When Cr3Si-type Nb3Si is calculated with DFT-r2SCAN, the temperature coefficient of resistivity at 300 K is 0.36 % per K, the 77 K resistivity is 17 uOhm cm, the 8 nm wire resistivity at 300 K along the best of three axes is 120 uOhm cm, the 300 K current-weighted mean free path of conduction electrons is 0.92 nm, the Drude relaxation time at 300 K is 2.6 fs and the Wiedemann–Franz electronic thermal conductivity at 300 K is 6.5 W m-1 K-1.
When PrNiGa in Pnma is calculated with DFT-r2SCAN, the temperature coefficient of resistivity at 300 K is 0.35 % per K, the 77 K resistivity is 17 uOhm cm, the 8 nm wire resistivity at 300 K along the best of three axes is 100 uOhm cm, the 300 K current-weighted mean free path of conduction electrons is 2.6 nm, the Drude relaxation time at 300 K is 7.3 fs and the Wiedemann–Franz electronic thermal conductivity at 300 K is 8.5 W m-1 K-1.
When LaPdIn2 in Cmcm is calculated with DFT-r2SCAN, the temperature coefficient of resistivity at 300 K is 0.34 % per K, the 77 K resistivity is 17 uOhm cm, the 8 nm wire resistivity at 300 K along the best of three axes is 87 uOhm cm, the 300 K current-weighted mean free path of conduction electrons is 2.7 nm, the Drude relaxation time at 300 K is 5.8 fs and the Wiedemann–Franz electronic thermal conductivity at 300 K is 9.4 W m-1 K-1.
We ran PBEsol+SOC on NiAs-type ScTe in P63/mmc and found that its temperature coefficient of resistivity at 300 K is 0.36 % per K, its 77 K resistivity is 8.0 uOhm cm, its 8 nm wire resistivity at 300 K along the best of three axes is 47 uOhm cm, its 300 K current-weighted mean free path of conduction electrons is 4.1 nm, its Drude relaxation time at 300 K is 10 fs and its Wiedemann–Franz electronic thermal conductivity at 300 K is 16 W m-1 K-1.
When ZrPd2 in I4/mmm is calculated with DFT-r2SCAN, the temperature coefficient of resistivity at 300 K is 0.35 % per K, the 77 K resistivity is 3.0 uOhm cm, the 8 nm wire resistivity at 300 K along the best of three axes is 27 uOhm cm, the 300 K current-weighted mean free path of conduction electrons is 9.7 nm, the Drude relaxation time at 300 K is 15 fs and the Wiedemann–Franz electronic thermal conductivity at 300 K is 46 W m-1 K-1.
We ran DFT-r2SCAN on orthorhombic nickel monogermanide in Pnma and found that its temperature coefficient of resistivity at 300 K is 0.37 % per K, its 77 K resistivity is 1.6 uOhm cm, its 8 nm wire resistivity at 300 K along the best of three axes is 20 uOhm cm, its 300 K current-weighted mean free path of conduction electrons is 13 nm, its Drude relaxation time at 300 K is 17 fs and its Wiedemann–Franz electronic thermal conductivity at 300 K is 67 W m-1 K-1.
When CoNi3Si8 in Pm-3m is calculated with DFT-r2SCAN, the temperature coefficient of resistivity at 300 K is 0.42 % per K, the 77 K resistivity is 0.75 uOhm cm, the 8 nm wire resistivity at 300 K along the best of three axes is 28 uOhm cm, the 300 K current-weighted mean free path of conduction electrons is 30 nm, the Drude relaxation time at 300 K is 27 fs and the Wiedemann–Franz electronic thermal conductivity at 300 K is 93 W m-1 K-1.
When Rh2B in Pnma is calculated with DFT-r2SCAN, the temperature coefficient of resistivity at 300 K is 0.37 % per K, the 77 K resistivity is 10 uOhm cm, the 8 nm wire resistivity at 300 K along the best of three axes is 69 uOhm cm, the 300 K current-weighted mean free path of conduction electrons is 2.3 nm, the Drude relaxation time at 300 K is 7.1 fs and the Wiedemann–Franz electronic thermal conductivity at 300 K is 12 W m-1 K-1.
When Nb2MoSn in P42/mmc is calculated with DFT-r2SCAN, the temperature coefficient of resistivity at 300 K is 0.37 % per K, the 77 K resistivity is 14 uOhm cm, the 8 nm wire resistivity at 300 K along the best of three axes is 120 uOhm cm, the 300 K current-weighted mean free path of conduction electrons is 3.5 nm, the Drude relaxation time at 300 K is 8.8 fs and the Wiedemann–Franz electronic thermal conductivity at 300 K is 7.1 W m-1 K-1.
We ran DFT-r2SCAN on Ca2PtGe3 in P6/mmm and found that its temperature coefficient of resistivity at 300 K is 0.36 % per K, its 77 K resistivity is 6.0 uOhm cm, its 8 nm wire resistivity at 300 K along the best of three axes is 43 uOhm cm, its 300 K current-weighted mean free path of conduction electrons is 10 nm, its Drude relaxation time at 300 K is 13 fs and its Wiedemann–Franz electronic thermal conductivity at 300 K is 22 W m-1 K-1.
We ran DFT-r2SCAN on fluorite-type PtIn2 and found that its temperature coefficient of resistivity at 300 K is 0.35 % per K, its 77 K resistivity is 1.2 uOhm cm, its 8 nm wire resistivity at 300 K along the best of three axes is 17 uOhm cm, its 300 K current-weighted mean free path of conduction electrons is 17 nm, its Drude relaxation time at 300 K is 13 fs and its Wiedemann–Franz electronic thermal conductivity at 300 K is 130 W m-1 K-1.
We ran PBEsol+SOC on CsCl-type ScIr and found that its temperature coefficient of resistivity at 300 K is 0.37 % per K, its 77 K resistivity is 0.82 uOhm cm, its 8 nm wire resistivity at 300 K along the best of three axes is 34 uOhm cm, its 300 K current-weighted mean free path of conduction electrons is 78 nm, its Drude relaxation time at 300 K is 110 fs and its Wiedemann–Franz electronic thermal conductivity at 300 K is 150 W m-1 K-1.
When Pd3S in Cmcm is calculated with DFT-r2SCAN, the temperature coefficient of resistivity at 300 K is 0.36 % per K, the 77 K resistivity is 5.4 uOhm cm, the 8 nm wire resistivity at 300 K along the best of three axes is 36 uOhm cm, the 300 K current-weighted mean free path of conduction electrons is 11 nm, the Drude relaxation time at 300 K is 21 fs and the Wiedemann–Franz electronic thermal conductivity at 300 K is 24 W m-1 K-1.
When ZnTi4N3 in P63/mmc is calculated with DFT-r2SCAN, the temperature coefficient of resistivity at 300 K is 0.39 % per K, the 77 K resistivity is 10 uOhm cm, the 8 nm wire resistivity at 300 K along the best of three axes is 75 uOhm cm, the 300 K current-weighted mean free path of conduction electrons is 2.7 nm, the Drude relaxation time at 300 K is 7.5 fs and the Wiedemann–Franz electronic thermal conductivity at 300 K is 11 W m-1 K-1.
We ran DFT-r2SCAN on eta2-CuAl in C2/m and found that its temperature coefficient of resistivity at 300 K is 0.39 % per K, its 77 K resistivity is 0.56 uOhm cm, its 8 nm wire resistivity at 300 K along the best of three axes is 17 uOhm cm, its 300 K current-weighted mean free path of conduction electrons is 27 nm, its Drude relaxation time at 300 K is 22 fs and its Wiedemann–Franz electronic thermal conductivity at 300 K is 150 W m-1 K-1.
When Sr3Ta4O12 in Im-3 is calculated with DFT-r2SCAN, the temperature coefficient of resistivity at 300 K is 0.49 % per K, the 77 K resistivity is 0.99 uOhm cm, the 8 nm wire resistivity at 300 K along the best of three axes is 30 uOhm cm, the 300 K current-weighted mean free path of conduction electrons is 16 nm, the Drude relaxation time at 300 K is 24 fs and the Wiedemann–Franz electronic thermal conductivity at 300 K is 52 W m-1 K-1.